Computed values

HSE06 predicts that CSiO4 (space group P-3m1) has a theoretical lowest direct band-gap energy E_dir of 3.802 eV.